Calculated properties

| Crystal | Symmetry | Case | Method | Remark | Result |
|---|---|---|---|---|---|
| 4H-SiC | P63mc | Mg on Si's site next to Mg on Si's site, in its lowest form at each charge | HSE | the spin is unsure; not checked against measurements | lowest eigenvalue of the elastic dipole tensor in charge state +1, with the Fermi level at the VBM (positive for lattice expansion) 19.4 eV; intermediate principal value of the force dipole tensor (elastic dipole, positive for dilation of the crystal) in the +1 charge state, EF at the valence band top 22.5 eV; highest principal component of the elastic dipole tensor, P_max (charge state +1, Fermi level at the valence band maximum, positive for expansion of the host) 24.0 eV |
| HfZrO4 | Pc | Ga on Hf's site next to W on Hf's site, an ordered alloy, in its lowest form at each charge | DD-r2SCAN | the supercell may bias an open shell's anisotropy; not checked against measurements | lowest eigenvalue of the elastic dipole tensor in charge state 0 (positive for lattice expansion) -11.8 eV; P2 (q = 0), elastic dipole tensor eigenvalue with P1 ≤ P2 ≤ P3 (positive for expansion) -9.8 eV; P1 in the 0 charge state (elastic dipole principal values ordered P1 ≥ P2 ≥ P3, positive for dilatation of the crystal) -1.4 eV |
| HfSiO4 | I4_1/amd, tetragonal | defect pair of F on the O site and Ti on the Hf site, in its lowest form at each charge | HSE | the supercell may bias an open shell's anisotropy; not checked against measurements | lowest eigenvalue of the elastic dipole tensor in charge state 0 (positive for lattice expansion) -5.0 eV; P2 (q = 0), elastic dipole tensor eigenvalue with P1 ≤ P2 ≤ P3 (positive for expansion) -0.6 eV; P1 in the 0 charge state (elastic dipole principal values ordered P1 ≥ P2 ≥ P3, positive for dilatation of the crystal) 3.0 eV |
| alpha-Al2O3 | R-3c, rhombohedral | defect pair of Hf on the Al site and an O monovacancy, in its lowest form at each charge | r²SCAN | not checked against measurements | lowest eigenvalue of the elastic dipole tensor in charge state +1, with the Fermi level at the VBM (positive for lattice expansion) 7.7 eV; intermediate principal value of the force dipole tensor (elastic dipole, positive for dilation of the crystal) in the +1 charge state, EF at the valence band top 9.3 eV; highest principal component of the elastic dipole tensor, P_max (charge state +1, Fermi level at the valence band maximum, positive for expansion of the host) 13.5 eV |
| diamond cubic Si | - | defect pair of Zn at a substitutional site and the H interstitial, in its lowest form at each charge | r²SCAN | - | lowest eigenvalue of the elastic dipole tensor in charge state -1, with the Fermi level at the VBM (positive for lattice expansion) 4.3 eV; intermediate principal value of the force dipole tensor (elastic dipole, positive for dilation of the crystal) in the -1 charge state, EF at the valence band top 5.6 eV; highest principal component of the elastic dipole tensor, P_max (charge state -1, Fermi level at the valence band maximum, positive for expansion of the host) 6.6 eV |
| monoclinic HfO2 | - | defect pair of Nb on the Hf site and Sc on the Hf site, in its lowest form at each charge | DD-r2SCAN | the supercell may bias an open shell's anisotropy; not checked against measurements | lowest eigenvalue of the elastic dipole tensor in charge state -1, with the Fermi level at the VBM (positive for lattice expansion) -4.0 eV; intermediate principal value of the force dipole tensor (elastic dipole, positive for dilation of the crystal) in the -1 charge state, EF at the valence band top -1.3 eV; highest principal component of the elastic dipole tensor, P_max (charge state -1, Fermi level at the valence band maximum, positive for expansion of the host) 2.6 eV |
| cubic GaP | - | defect pair of Te on the P site and a P monovacancy, in its lowest form at each charge | r²SCAN | not checked against measurements | lowest eigenvalue of the elastic dipole tensor in charge state +2, with the Fermi level at the VBM (positive for lattice expansion) 0.2 eV; intermediate principal value of the force dipole tensor (elastic dipole, positive for dilation of the crystal) in the +2 charge state, EF at the valence band top 9.4 eV; highest principal component of the elastic dipole tensor, P_max (charge state +2, Fermi level at the valence band maximum, positive for expansion of the host) 10.2 eV |
| rutile GeO2 | P4_2/mnm, tetragonal | He interstitial, in the lowest form on its migration path | HSE | not checked against measurements | lowest eigenvalue of the elastic dipole tensor in charge state 0 (positive for lattice expansion) 2.1 eV; P2 (q = 0), elastic dipole tensor eigenvalue with P1 ≤ P2 ≤ P3 (positive for expansion) 2.5 eV; P1 in the 0 charge state (elastic dipole principal values ordered P1 ≥ P2 ≥ P3, positive for dilatation of the crystal) 10.8 eV |
| zinc-blende GaAs | - | defect pair of Cu on the Ga site and Sn on the Ga site, in its lowest form at each charge | DD-r2SCAN | - | lowest eigenvalue of the elastic dipole tensor in charge state -1, with the Fermi level at the VBM (positive for lattice expansion) 2.7 eV; intermediate principal value of the force dipole tensor (elastic dipole, positive for dilation of the crystal) in the -1 charge state, EF at the valence band top 2.8 eV; highest principal component of the elastic dipole tensor, P_max (charge state -1, Fermi level at the valence band maximum, positive for expansion of the host) 3.1 eV |
| w-AlN | - | defect pair of Mg on the Al site and Zr on the Al site, in its lowest form at each charge | r²SCAN | not checked against measurements | lowest eigenvalue of the elastic dipole tensor in charge state -1, with the Fermi level at the VBM (positive for lattice expansion) 5.0 eV; intermediate principal value of the force dipole tensor (elastic dipole, positive for dilation of the crystal) in the -1 charge state, EF at the valence band top 25.9 eV; highest principal component of the elastic dipole tensor, P_max (charge state -1, Fermi level at the valence band maximum, positive for expansion of the host) 27.5 eV |
| Si2N2O | Cmc21 | N on O's site next to interstitial H, in its lowest form at each charge | HSEsol | not checked against measurements | lowest eigenvalue of the elastic dipole tensor in charge state 0 (positive for lattice expansion) -1.7 eV; P2 (q = 0), elastic dipole tensor eigenvalue with P1 ≤ P2 ≤ P3 (positive for expansion) 0.4 eV; P1 in the 0 charge state (elastic dipole principal values ordered P1 ≥ P2 ≥ P3, positive for dilatation of the crystal) 3.5 eV |
| α-quartz SiO2 | P3_221, trigonal | defect pair of Mg on the Si site and P on the Si site, in its lowest form at each charge | DD-r2SCAN | the supercell may bias an open shell's anisotropy; not checked against measurements | lowest eigenvalue of the elastic dipole tensor in charge state 0 (positive for lattice expansion) -1.2 eV; P2 (q = 0), elastic dipole tensor eigenvalue with P1 ≤ P2 ≤ P3 (positive for expansion) 0.7 eV; P1 in the 0 charge state (elastic dipole principal values ordered P1 ≥ P2 ≥ P3, positive for dilatation of the crystal) 6.7 eV |
| wurtzite GaN | P63mc | Ca on Ga's site next to a vacancy of N, in its lowest form at each charge | HSE | not checked against measurements | lowest eigenvalue of the elastic dipole tensor in charge state +2, with the Fermi level at the VBM (positive for lattice expansion) 12.6 eV; intermediate principal value of the force dipole tensor (elastic dipole, positive for dilation of the crystal) in the +2 charge state, EF at the valence band top 21.1 eV; highest principal component of the elastic dipole tensor, P_max (charge state +2, Fermi level at the valence band maximum, positive for expansion of the host) 22.2 eV |
| rhombohedral perovskite LaAlO3 | - | defect pair of Ca on the La site and N on the O site, in its lowest form at each charge | DD-r2SCAN | rough, as the host's stress is far from linear; the supercell may bias an open shell's anisotropy; depends on the cell's size; not checked against measurements | lowest eigenvalue of the elastic dipole tensor in charge state +3, with the Fermi level at the VBM (positive for lattice expansion) 3.8 eV; intermediate principal value of the force dipole tensor (elastic dipole, positive for dilation of the crystal) in the +3 charge state, EF at the valence band top 10.1 eV; highest principal component of the elastic dipole tensor, P_max (charge state +3, Fermi level at the valence band maximum, positive for expansion of the host) 23.8 eV |
| monoclinic ZrO2 | P21/c | C on O's site next to Nb on Zr's site, in its lowest form at each charge | r²SCAN | not checked against measurements | lowest eigenvalue of the elastic dipole tensor in charge state -1, with the Fermi level at the VBM (positive for lattice expansion) -1.1 eV; intermediate principal value of the force dipole tensor (elastic dipole, positive for dilation of the crystal) in the -1 charge state, EF at the valence band top 1.4 eV; highest principal component of the elastic dipole tensor, P_max (charge state -1, Fermi level at the valence band maximum, positive for expansion of the host) 5.0 eV |
| α-BeO | - | He interstitial, in the lowest form on its migration path | r²SCAN | not checked against measurements | lowest eigenvalue of the elastic dipole tensor in charge state 0 (positive for lattice expansion) 5.7 eV; P2 (q = 0), elastic dipole tensor eigenvalue with P1 ≤ P2 ≤ P3 (positive for expansion) 6.3 eV; P1 in the 0 charge state (elastic dipole principal values ordered P1 ≥ P2 ≥ P3, positive for dilatation of the crystal) 6.3 eV |
| beta-Si3N4 | - | defect pair of Hf on the Si site and a N monovacancy, in its lowest form at each charge | DD-r2SCAN | not checked against measurements | lowest eigenvalue of the elastic dipole tensor in charge state +1, with the Fermi level at the VBM (positive for lattice expansion) 1.7 eV; intermediate principal value of the force dipole tensor (elastic dipole, positive for dilation of the crystal) in the +1 charge state, EF at the valence band top 9.8 eV; highest principal component of the elastic dipole tensor, P_max (charge state +1, Fermi level at the valence band maximum, positive for expansion of the host) 14.5 eV |
| zinc-blende InP | F-43m | O on P's site next to Sn on In's site, in its lowest form at each charge | HSE | the pair may not be bound | lowest eigenvalue of the elastic dipole tensor in charge state +2, with the Fermi level at the VBM (positive for lattice expansion) -6.0 eV; intermediate principal value of the force dipole tensor (elastic dipole, positive for dilation of the crystal) in the +2 charge state, EF at the valence band top -5.5 eV; highest principal component of the elastic dipole tensor, P_max (charge state +2, Fermi level at the valence band maximum, positive for expansion of the host) 2.6 eV |
| BN | F-43m | interstitial Ge, in the lowest form on its migration path | r²SCAN | not checked against measurements | lowest eigenvalue of the elastic dipole tensor in charge state 0 (positive for lattice expansion) 31.7 eV; P2 (q = 0), elastic dipole tensor eigenvalue with P1 ≤ P2 ≤ P3 (positive for expansion) 47.9 eV; P1 in the 0 charge state (elastic dipole principal values ordered P1 ≥ P2 ≥ P3, positive for dilatation of the crystal) 77.1 eV |
| rutile SnO2 | P4_2/mnm, tetragonal | Ta on the Sn site, in its lowest form at each charge | r²SCAN | not checked against measurements | lowest eigenvalue of the elastic dipole tensor in charge state +1, with the Fermi level at the VBM (positive for lattice expansion) -5.2 eV; intermediate principal value of the force dipole tensor (elastic dipole, positive for dilation of the crystal) in the +1 charge state, EF at the valence band top -3.8 eV; highest principal component of the elastic dipole tensor, P_max (charge state +1, Fermi level at the valence band maximum, positive for expansion of the host) -0.8 eV |
| wurtzite ZnO | P6_3mc, hexagonal | defect pair of Ag on the Zn site and Al on the Zn site, in its lowest form at each charge | r²SCAN | not checked against measurements | lowest eigenvalue of the elastic dipole tensor in charge state +1, with the Fermi level at the VBM (positive for lattice expansion) 1.4 eV; intermediate principal value of the force dipole tensor (elastic dipole, positive for dilation of the crystal) in the +1 charge state, EF at the valence band top 4.2 eV; highest principal component of the elastic dipole tensor, P_max (charge state +1, Fermi level at the valence band maximum, positive for expansion of the host) 7.4 eV |
| rock-salt MgO | - | defect pair of F on the O site and Sc on the Mg site, in its lowest form at each charge | DD-r2SCAN | the spin is unsure; the supercell may bias an open shell's anisotropy; not checked against measurements | lowest eigenvalue of the elastic dipole tensor in charge state 0 (positive for lattice expansion) 9.4 eV; P2 (q = 0), elastic dipole tensor eigenvalue with P1 ≤ P2 ≤ P3 (positive for expansion) 12.6 eV; P1 in the 0 charge state (elastic dipole principal values ordered P1 ≥ P2 ≥ P3, positive for dilatation of the crystal) 21.5 eV |
| anatase TiO2 | I41/amd | interstitial Ru, in the lowest form on its migration path | r²SCAN | a rival form or path lies close; the supercell may bias an open shell's anisotropy; not checked against measurements | lowest eigenvalue of the elastic dipole tensor in charge state +4, with the Fermi level at the VBM (positive for lattice expansion) 16.4 eV; intermediate principal value of the force dipole tensor (elastic dipole, positive for dilation of the crystal) in the +4 charge state, EF at the valence band top 24.4 eV; highest principal component of the elastic dipole tensor, P_max (charge state +4, Fermi level at the valence band maximum, positive for expansion of the host) 29.7 eV |